First-principles data

[HSE06] Sn3O4 in P21/c, Cd_Sn defect (6-fold site), site fraction 1/12 (remark: doubtful: it includes the strain energy of another functional's geometry): substitution energy E_sub = 4.02 eV